First-principles data

A15 Mo$_{3}$Ga in Pm$\bar{3}$n, #223
functional: r²SCAN
density: 9.818 g/cm³
mean distance to the nearest neighbour: 2.546 Å
lattice constant a: 4.946 Å
mean distance from the Ga site to its 12 nearest neighbours: 2.765 Å
experiment: a = 4.943 Å (β-W type)

Pb$_{2}$ZrTaO$_{6}$ in P4/mmm, #123
functional: r²SCAN
density: 9.336 g/cm³
mean distance to the nearest neighbour: 2.197 Å
lattice constant a: 5.821 Å
lattice constant c: 4.108 Å
mean distance from the Pb site to its 12 nearest neighbours: 2.909 Å

CdMg$_{4}$S$_{3}$Se$_{2}$ in R3m, #160
functional: r²SCAN
density: 3.129 g/cm³
mean distance to the nearest neighbour: 2.481 Å
lattice constant a: 4.122 Å
lattice constant c: 50.16 Å
mean distance from the Mg site to its 4 nearest neighbours: 2.508 Å

PtNbSe2Te2 in P3m1
functional: PBE+D3(BJ)
density: 8.514 g/cm³
mean distance to the nearest neighbour: 2.635 Å
lattice constant a: 3.596 Å
lattice constant c: 12.21 Å
mean distance from the Pt site to its 6 nearest neighbours: 2.619 Å

InSbSe3 in C2/m
functional: r2SCAN+D3(BJ)
density: 6.025 g/cm³
mean distance to the nearest neighbour: 2.752 Å
lattice constant a: 19.16 Å
lattice constant b: 3.979 Å
lattice constant c: 6.900 Å
β of the conventional cell: 96.97 °
experiment: InSbSe3 (α, orthorhombic): density 6.07 g/cm³

SiGe in R-3m
functional: GGA-PBE
density: 3.806 g/cm³
mean distance to the nearest neighbour: 2.415 Å
lattice constant a: 3.960 Å
lattice constant c: 19.42 Å
mean distance from the Si site to its 4 nearest neighbours: 2.410 Å

LaScAl2O6 in R32
functional: GGA-PBE
density: 5.267 g/cm³
mean distance to the nearest neighbour: 1.977 Å
lattice constant a: 5.296 Å
lattice constant c: 13.00 Å
mean distance from the Sc site to its 3 nearest neighbours: 2.105 Å

NaTl in I41/amd
functional: GGA-PBE
density: 6.761 g/cm³
mean distance to the nearest neighbour: 3.312 Å

W$_{2}$Ti$_{2}$STe$_{7}$ in Cm, #8
functional: rev-vdW-DF2
density: 7.590 g/cm³
mean distance to the nearest neighbour: 2.668 Å
lattice constant a: 28.31 Å
lattice constant b: 3.526 Å
lattice constant c: 6.240 Å
β of the conventional cell: 102.7 °

ZrNbCSi in R3m, #160
functional: GGA-PBE
density: 6.139 g/cm³
mean distance to the nearest neighbour: 2.361 Å
lattice constant a: 3.246 Å
lattice constant c: 19.94 Å
mean distance from the Zr site to its 3 nearest neighbours: 2.287 Å

Cu$_{2}$InAlS$_{4}$ in P$\bar{3}$m1, #164
functional: GGA-PBE
density: 3.895 g/cm³
mean distance to the nearest neighbour: 2.243 Å
lattice constant a: 3.744 Å
lattice constant c: 13.95 Å
mean distance from the S site to its first shell of neighbours: 2.350 Å

rock-salt ZnO in Fm-3m
functional: GGA-PBEsol
density: 6.922 g/cm³
mean distance to the nearest neighbour: 2.137 Å
lattice constant a: 4.274 Å
mean distance from the Zn site to its 6 nearest neighbours: 2.137 Å
experiment: density 6.91 g/cm³ (rock salt), a = 4.275 Å (rocksalt, high-pressure phase, zero-pressure cell, X-ray diffraction)

ordered SnSe$_{0.25}$Te$_{0.75}$ in P4/mmm, #123
functional: GGA-PBEsol
density: 6.485 g/cm³
mean distance to the nearest neighbour: 3.061 Å
lattice constant a: 4.397 Å
lattice constant c: 12.41 Å
mean distance from the Sn site to its 6 nearest neighbours: 3.107 Å

AlGaO3 in Cm
functional: GGA-PBE
density: 4.664 g/cm³
mean distance to the nearest neighbour: 1.842 Å
lattice constant a: 12.19 Å
lattice constant b: 3.010 Å
lattice constant c: 5.789 Å
β of the conventional cell: 103.9 °

ReTe2 in P-3m1
functional: rev-vdW-DF2
density: 9.655 g/cm³
mean distance to the nearest neighbour: 2.712 Å
lattice constant a: 3.770 Å
lattice constant c: 6.167 Å
shortest distance from Re to another atom: 2.712 Å
experiment: ReTe2 (orthorhombic, Pbca): density 9.712 g/cm³ (calculated from lattice constants)

Cu2CdPbSe4 in P4mm
functional: rev-vdW-DF2
density: 6.578 g/cm³
mean distance to the nearest neighbour: 2.580 Å
lattice constant a: 4.941 Å
lattice constant c: 7.886 Å
mean distance from the Se site to its first shell of neighbours: 2.579 Å

HfZr$_{2}$TiS$_{8}$ in Amm2, #38
functional: GGA-PBEsol
density: 4.010 g/cm³
mean distance to the nearest neighbour: 2.419 Å
lattice constant a: 3.569 Å
lattice constant b: 9.927 Å
lattice constant c: 15.55 Å
mean distance from the S site to its 2 nearest neighbours: 2.456 Å

ordered Ga$_{0.5}$In$_{0.5}$N in P$\bar{6}$2m, #189
functional: r2SCAN+rVV10
density: 5.216 g/cm³
mean distance to the nearest neighbour: 1.896 Å
lattice constant a: 5.839 Å
lattice constant c: 6.874 Å
mean distance from the In site to its 3 nearest neighbours: 2.045 Å

LaSc3N4 in Cmmm, Imma order with 42% unlike pairs
functional: GGA-PBE
density: 5.139 g/cm³
mean distance to the nearest neighbour: 2.320 Å
lattice constant a: 6.733 Å
lattice constant b: 9.488 Å
lattice constant c: 3.336 Å

B$_{3}$SbP$_{2}$ in Cc, #9
functional: GGA-PBE
density: 4.385 g/cm³
mean distance to the nearest neighbour: 2.007 Å
lattice constant a: 5.851 Å
lattice constant b: 10.15 Å
lattice constant c: 5.833 Å
β of the conventional cell: 109.1 °

MgZn$_{2}$O$_{3}$ in P3m1, #156
functional: GGA-PBEsol
density: 4.739 g/cm³
mean distance to the nearest neighbour: 1.972 Å
lattice constant a: 3.236 Å
lattice constant c: 15.70 Å
mean distance from the O site to its 4 nearest neighbours: 1.975 Å

SiWO$_{5}$ in Pmma, #51
functional: GGA-PBEsol
density: 6.027 g/cm³
mean distance to the nearest neighbour: 1.818 Å
lattice constant a: 5.424 Å
lattice constant b: 3.667 Å
lattice constant c: 8.088 Å
mean distance from the Si site to its 6 nearest neighbours: 1.827 Å

Al2NAs in P3m1
functional: r2SCAN+D3(BJ)
density: 4.130 g/cm³
mean distance to the nearest neighbour: 2.112 Å
lattice constant a: 3.364 Å
lattice constant c: 17.59 Å
mean distance from the As site to its first shell of neighbours: 2.363 Å

ErCoMnSi$_{2}$ in I$\bar{4}$m2, #119
functional: GGA-PBEsol
remark: not the ground state
density: 7.670 g/cm³
mean distance to the nearest neighbour: 2.427 Å
lattice constant a: 3.864 Å
lattice constant c: 9.780 Å
mean distance from the Er site to its 18 nearest neighbours: 3.123 Å